Calculated properties

Si(100)-(2×1), with one H on each dimer atom, etch step (*Si)SiF3 + HF(g) + H2O(g) → *SiH + H2O(g) + SiF4(g) (HF breaking the last Si-Si back bond, with H2O as the proton's relay; once the site has reacted with 2 HF), 1.18 nm² cell
functional: rev-vdW-DF2//r²SCAN+rVV10
remark: r2SCAN+rVV10 missed its lab check on barriers
ΔE‡ relative to the adsorbed state: 1.37 eV
E_TS relative to the separated reactants: 0.63 eV
activation energy of the reverse reaction, measured from the adsorbed products: 2.43 eV

OH-covered amorphous SiO2 (4.1 nm⁻²), etch step (*O)3Si(OH) + HF(g) + H2O(g) → (*O)3SiF + H2O(g) + H2O(g) (HF replacing OH, with H2O as the proton's relay), one Si at the site coordinated before the step to O at 1.59, 1.61, 1.64 and 1.65 Å, 1.45 nm² simulation cell
functional: r²SCAN+rVV10
remark: this method missed its lab check on barriers; one patch of a glass that a learned potential made; one site of one small amorphous model; the surface is metastable, as it has a lower form
ΔE‡ relative to the adsorbed state: 1.19 eV
E_TS relative to the separated reactants: -0.22 eV
reverse reaction barrier with an intermediate as the initial state: 0.95 eV